DFT results

DFT-LDA predicts that anatase-structured TiO₂–SiO₂ ordered as a (001) superlattice (5 and 1 cation planes in turn, stress-free, space group C2, the ideal anatase cell's axes a ≤ b, single domain at 0 K and fixed strain) (remark: the same calculation in r2SCAN+rVV10 missed its lab check; functionals give different space groups) has a secant permittivity along the layer normal between ±1 MV/cm of 18.4, a change in cross-plane polarization from 0 to 1 MV/cm of 1.54 μC/cm² and a stored energy density at an out-of-plane field of 1 MV/cm of 0.77 J/cm³.
HSE06 on r2SCAN geometries predicts that bulk GaSb (F-43m) in which Cd substitutes for 6.25% of the Ga (N_Cd = 1.1×10²¹ cm⁻³) (periodic doping, neutral charge state, lattice vectors held at pristine r2SCAN+rVV10 values, SOC off) (remark: not checked against measurements) has a hole–dopant coupling strength (RMS matrix element × cell volume, Δk = 0.73 Å⁻¹, 0.32 eV from the VBM) of 100 eV Å³.
r2SCAN+rVV10 predicts that SiHMe3 adsorbed on bare Pd(111) (undissociated, 0.95 molecules/nm²) (remark: at best metastable, as a reacted form is lower in r2SCAN+rVV10) has an adsorption-induced deformation energy of the surface of 0.00 eV, a deformation energy of the adsorbate of 0.02 eV, an adsorbate-surface interaction energy E_int at the adsorbed geometry of -0.74 eV and an E_ads,nl (nonlocal dispersion part of the adsorption energy) of -0.41 eV.
r2SCAN meta-GGA gives copper replacing aluminum at a Σ5 (210)[001] symmetrical tilt boundary in CsCl-structured RuAl (solute coverage of 2.51 nm⁻²) a minimum Cu–Al separation of 2.37 Å, a minimum Cu–Ru separation of 2.57 Å, a d_min(Cu-Cu) of 2.98 Å, a net atomic charge of the Cu solute from Bader analysis of -0.25 e and a grain boundary expansion relative to the clean boundary, measured along the boundary normal of -0.04 Å.
DD-PBE0 on HSE06 geometries gives N on O's site next to Zr on Hf's site in monoclinic HfO2 (space group P21/c) (charge +2, spin 1/2, on the O site with 3 Hf at a mean 2.08 Å, about C1 symmetry, nucleus: O with 3 Hf at 2.05 to 2.11 Å, 2.69 Å from the atom with the most spin) a ¹⁷O A_iso of -8.91 MHz, an electron–nuclear dipolar coupling constant T for ¹⁷O (A∥ = A_iso + 2T) of -5.08 MHz, a CQ(¹⁷O) of -0.91 MHz and a net spin within the atom's Voronoi cell of 0.028 electrons.
r2SCAN+rVV10 predicts that NH₂ on fluorinated wurtzite ZnO(0001) (5.6 bridging F/nm²) (undissociated, 0.92 molecules/nm²) (remark: the gap nearly closes, so it's sensitive to the cell and method; the slab has an unscreened polarization field) has a net Bader charge of the adsorbate of -0.40 e, an adsorption-induced change in vacuum level, ΔE_vac of -0.21 eV and an absolute net spin population of the adsorbate from Hirshfeld analysis of 0.18 μ_B.
LAK on r2SCAN geometries gives an O atom (bonded to 1 Ga and 2 Zn; 3.80 Å from the defect) at interstitial H (charge +1; as a hydroxyl; nearest metals In at 2.7 Å, In at 2.8 Å, Zn at 2.9 Å, Zn at 2.9 Å and Ga at 3.1 Å) in a-InGaZnO (In:Ga:Zn = 1:1:2) (remark: such values missed their lab check; a learned potential made the glass) an electric quadrupole coupling constant C_Q of the O-17 nucleus of 2.71 MHz.
RPBE on r2SCAN geometries gives Os on Ru's site in RuTi (space group Pm-3m) (remark: not checked against measurements) a defect formation energy of dissolved Os, chemical potentials fixed by bulk Os and bulk Ru of 0.10 eV.